When Al3InN4 in Pm-3m is calculated with r2SCAN+D3(BJ) (remark: doubtful: it includes the strain energy of another functional's geometry), the mixing enthalpy with respect to Fm-3m AlN and Fm-3m InN is 294.7 meV per atom.